Ga6Rh7Zr4 [Im-3m, no. 229] was studied in r²SCAN, where its elastic constant (C11) equals 252 GPa, its elastic constant (C12) equals 135 GPa and its elastic constant (C44) equals 86.0 GPa.

Within r²SCAN, Ca2CuO8P2 [C2/m, no. 12] is found to have an elastic constant (C11) of 160 GPa, an elastic constant (C12) of 54.4 GPa, an elastic constant (C13) of 49.7 GPa, an elastic constant (C22) of 212 GPa, an elastic constant (C23) of 34.4 GPa and an elastic constant (C33) of 112 GPa.

AlAs8In7 [F-43m, no. 216] was studied in r2SCAN+rVV10, where its elastic constant (C11) equals 87.9 GPa, its elastic constant (C12) equals 49.1 GPa and its elastic constant (C44) equals 40.3 GPa.

F6LiTiTl [P312, no. 149] was studied in r²SCAN, where its elastic constant (C11) equals 53.2 GPa, its elastic constant (C12) equals 24.0 GPa, its elastic constant (C13) equals 21.3 GPa, its elastic constant (C33) equals 44.1 GPa, its elastic constant (C44) equals 13.1 GPa and its elastic constant (C15) equals 6.2 GPa.

Bi2SSe2 [Immm, no. 71] was studied in r2SCAN+rVV10, where its elastic constant (C11) equals 92.4 GPa, its elastic constant (C12) equals 11.3 GPa, its elastic constant (C13) equals 18.5 GPa, its elastic constant (C22) equals 148 GPa, its elastic constant (C23) equals 12.8 GPa and its elastic constant (C33) equals 36.4 GPa.

Ir3TiY2 [P63/mmc, no. 194] was studied in r²SCAN, where its elastic constant (C11) equals 303 GPa, its elastic constant (C12) equals 98.2 GPa, its elastic constant (C13) equals 117 GPa, its elastic constant (C33) equals 296 GPa and its elastic constant (C44) equals 29.4 GPa.

CrRhPd6 [P4/mmm] was studied in r²SCAN, where its elastic constant (C11) equals 298 GPa, its elastic constant (C12) equals 95.3 GPa, its elastic constant (C13) equals 152 GPa, its elastic constant (C33) equals 233 GPa, its elastic constant (C44) equals 93.7 GPa and its elastic constant (C66) equals 37.8 GPa.

Within r²SCAN, PdPt2Rh4 [R-3m, no. 166] is found to have an elastic constant (C11) of 421 GPa, an elastic constant (C12) of 183 GPa, an elastic constant (C13) of 154 GPa, an elastic constant (C33) of 419 GPa, an elastic constant (C44) of 107 GPa and an elastic constant (C14) of 29.1 GPa.